| Crystal | Symmetry | System | Theory | Adsorption energy of the undissociated CO$_2$ molecule with the r²SCAN meta-GGA [eV] |
|---|---|---|---|---|
| ordered Li$_3$Rh$_2$Pt$_4$Ge$_{1.5}$Si$_{1.5}$ | P-3m1 | (0001) facet | r²SCAN | -2.09 |
| Ni$_3$InN | Pm-3m | (100) facet | r²SCAN | -0.07 |
| NaNi$_{17}$CuIn$_{36}$Sn$_5$ | P1 | (010) facet | r²SCAN | -0.51 |
| Ti$_3$ON$_3$ | I-43m | (100) facet | r²SCAN | -1.14 |
| NaLiRh$_5$CuAu$_4$In$_{20}$ | Cm | (100) facet | r²SCAN | -1.04 |
| SrHg2In | Fm-3m | (110) surface | r²SCAN | -0.76 |
| Mg$_2$Cr$_8$Ir$_4$Pd$_9$Ag | P4/mmm | (001) facet | r²SCAN | -0.85 |
| Rh4SnBi | Pmn21 | (120) surface | r²SCAN | -0.42 |
| Mg$_2$Cr$_8$Pd$_9$Pt$_4$Ag | P4/mmm | (001) facet | r²SCAN | -0.90 |